Within DFT-LDA, Cs2Ga2As2O [C2/m] is found to have a calculated energy gap of 0.95 eV.

SnGeC2 [Cmmm] was studied in r2SCAN meta-GGA, where its calculated energy gap equals 1.93 eV.

Cd2Br3Cl3 [C2] (at 1.5 GPa) was studied in DSH, where its calculated energy gap equals 4.74 eV.

Within DFT (PBEsol), aluminium nitride [P42/mnm] ((110)-plane biaxial strain: -2%) is found to have a calculated energy gap of 3.91 eV. When unstrained AlN (phase not stated) is measured, the band gap is 6.2 eV (extrapolated to 0 K, Varshni fit).

Within PBEsol+U, PbSn2ZnS4 [Cm] (+3% biaxial strain in (100), no Poisson relaxation) is found to have a calculated energy gap of 1.31 eV.

ZnHgO2 [C2/c] was studied in WC, where its calculated energy gap equals 0.88 eV.

Within HISS, Ba2Cu3O5 [Cmmm] is found to have a calculated energy gap of 0.00 eV.

Within HSE06 hybrid DFT, VGa [Cmcm] is found to have a calculated energy gap of 0.00 eV. When VGa (phase not stated) is measured, the band gap is 0 eV (a metal, no gap).

Within r2SCAN meta-GGA, LaZnGe3 [I-4m2] is found to have a calculated energy gap of 0.00 eV.

NaKCd2As2 [P4mm] was studied in HSEsol, where its calculated energy gap equals 0.51 eV.

Within HSE06 hybrid DFT, HfMg5 [Cmmm] is found to have a calculated energy gap of 0.00 eV.

MgSnO3 [Cmcm] was studied in DD-r²SCANH+SOC, where its calculated energy gap equals 5.09 eV. As measured, MgSnO3 (phase not stated) has an optical gap of 3.38 eV (film, direct allowed, spray-deposited from 1:1 Mg:Sn solution, annealed at 500 C, Tauc plot).